First-principles data

Q: What does B3LYP-D4/C-PCM give for the second transition state in the aqueous cleavage of the Si-As bond of SiF3-AsH2 (a cluster model of arsenic-doped silicon) by OH⁻ (3 further explicit waters, etchant at 1 mol/L, associative path; at this point: Si-As breaks)?
A: The Si(central)–As(leaving) bond length is 3.451 angstrom and the magnitude of the unstable-mode frequency is 69 1/cm.

Q: What does B3LYP-D4/C-PCM give for the second transition state in the aqueous cleavage of the Si-As bond of SiF3-AsH2 (a cluster model of arsenic-doped silicon) by water (3 further explicit waters, in pure water, associative path; at this point: H transfer)?
A: The Si(central)–As(leaving) bond length is 2.379 angstrom and the magnitude of the unstable-mode frequency is 470 1/cm.

Q: What does B3LYP-D4/C-PCM give for the first transition state in the aqueous cleavage of the Si-As bond of SiH2(OH)-AsH2 (a cluster model of arsenic-doped silicon) by acid hydrolysis with H3O⁺ (3 further explicit waters, etchant at 1 mol/L, associative path; at this point: 2 H transfers)?
A: The Si(central)–As(leaving) bond length is 2.388 angstrom and the magnitude of the unstable-mode frequency is 825 1/cm.